DFT results

Zr2GaN (R3m), (11-20) surface, 6.4 Å film; HSE06 (remark: doubtful: it includes the strain energy of another functional's geometry); E_surf: 1.84 J/m^2
Cu4FeS4 (I-42m, #121), Mn incorporated on the Fe sublattice, 1 in every 4 substituted; PBEsol+DMFT; largest long-lived d-shell local moment in the paramagnetic state: 3.620 μB; highest instantaneous on-site magnetic moment of the d electrons: 3.807 μB